First-principles data

Compound, Symmetry, Functional, Result
LiRuSn4, "I4/mcm, No. 140", DFT (r2SCAN), volumetric mass density 7.80 g/cm^3; energy relative to the most stable decomposition products -23 meV/atom; E_coh per atom 3.71 eV atom⁻¹; electronic DOS g(E_F) 0.37 per eV per atom
mitrofanovite Pt3Te4, -, rev-vdW-DF2, volumetric mass density 10.90 g/cm^3; energy relative to the most stable decomposition products -8 meV/atom; electronic DOS g(E_F) 0.34 per eV per atom